Computed values

With HSE06 on r2SCAN geometries, we obtain for an In atom (bonded to 6 O; 2.64 Å from the defect) at interstitial H (charge +1; as a hydroxyl; nearest metals Zn at 2.4 Å, In at 2.6 Å, In at 2.7 Å, Ga at 2.9 Å and In at 3.4 Å) in amorphous InGaZnO4 of low density (5.53 g/cm³) (remark: such values missed their lab check, which had only other elements; a learned potential made the glass; includes a lasting rearrangement of the glass) a quadrupole coupling C_Q of ¹¹⁵In of 221 MHz.